- regular Si-Si bond with added H near the interface of SiO2 on Si(001), depth in a-SiO₂ = 0.2 Å, relative to interface 2: DFT-HSE06 (remark: one site in one model; the passivant doesn't stay bonded at the defect; not checked against measurements) binding energy with respect to the hydrogen interstitial 7.1 Å deep in the silicon (positive when bound) for a Fermi level at the silicon conduction band edge 0.49 eV